{"formula": "clean RuAl(110) slab", "case": "Cl atom (bonded to Al and 2 Ru of the surface) of reacted MoOCl4 (split into Cl3MoO (on Al and Ru) and Cl (on Al and Ru)), surface coverage 1.00 nm⁻²", "xc": "RPBE ΔSCF on r2SCAN+rVV10 geometries", "remark": "not checked against measurements; other products may be lower", "Cl 2p3/2 core-level shift (CLS) from Cl bound to Mo in gas-phase MoOCl4 after conversion to the vacuum scale by adding the adsorbate-free surface's work function [eV]": -2.35}
{"formula": "3C-SiC", "sg": "F-43m", "case": "interstitial B, charge +1, no free-carrier scattering, 1e20 defects/cm³", "xc": "HSE06 (partly with r2SCAN force constants) + T-matrix and Boltzmann transport", "remark": "the same calculation in r2SCAN missed its lab check on dopants that give free carriers; the defect's scattering is probably a little low; from a small supercell, whose images affect the defect strongly", "avg. phonon-defect relaxation rate 1/τ_def (f = 2 THz) [ns⁻¹]": 0.086, "avg. phonon-defect relaxation rate 1/τ_def (f = 3 THz) [ns⁻¹]": 0.49, "avg. phonon-defect relaxation rate 1/τ_def (f = 4 THz) [ns⁻¹]": 1.9, "avg. phonon-defect relaxation rate 1/τ_def (f = 6 THz) [ns⁻¹]": 22, "avg. phonon-defect relaxation rate 1/τ_def (f = 8 THz) [ns⁻¹]": 110, "avg. phonon-defect relaxation rate 1/τ_def (f = 12 THz) [ns⁻¹]": 110}